Computed values

[TASK] O-vacancy complex with 2 N in place of 2 neighboring O, near the interface between amorphous La₂O₃ and the amorphous SiO₂ beneath it, 1.8 angstroms inside the La₂O₃ (amorphous) from interface 1 (remark: one site in one model; a metastable level in HSE06; involves a charge at which two N have bonded as N2 or its anion; the defect moves or rebonds away from this site; includes a wider rearrangement of the stack; an unsure charge correction; the same calculation in HSE06 missed its lab check): trap energy ET − EV for the +4/+3 transition, with respect to the a-La₂O₃ valence band = 1.78 eV, trap energy ET − EV for the +3/+2 transition, with respect to the a-La₂O₃ valence band = 2.02 eV
[r2SCAN] zinc-blende CdTe in F-43m, vacancy of Te next to a vacancy of Te, charge 0, atom: Cd with 3 Te at 2.77 Å, 3.4 Å from the defect: ground-state Bader charge of Cd = 0.57 e, Cd Bader charge variation ΔQ with respect to the perfect lattice = -0.03 e